First-principles data

When the abstraction SiHCl3(g) + Br(g) → SiCl3(g) + HBr(g) is calculated with ωB97M-V//ωB97X-D3(BJ), the 298 K reaction enthalpy is 30.1 kJ/mol, the ΔG_r at 1 bar and 100 °C is 19.2 kJ/mol, the ΔG_r at 1 bar and 200 °C is 16.2 kJ/mol, the ΔG_r at 1 bar and 300 °C is 13.3 kJ/mol and the ΔG_r at 1 bar and 400 °C is 10.5 kJ/mol.
When Cd-substituted GaSb (F-43m, Ga-site dopant fraction 6.25%, dopant concentration 1.1×10²¹ cm⁻³) (ordered neutral dopants, r2SCAN+rVV10 lattice parameters of the pristine host, spin-orbit coupling neglected) is calculated with r2SCAN (remark: not checked against measurements), the penetration of the Fermi level into the valence band is 0.361 eV and the E_CBM − E_F is 0.844 eV.